With r2SCAN+rVV10, we obtain for MgSnF6 (R-3) a theoretical density of 4.21 g cm⁻³, a decomposition energy ΔE$_{d}$ (compound minus competing phases) of -87 meV/atom and a cohesive energy (E$_{coh}$) of 4.54 eV/atom.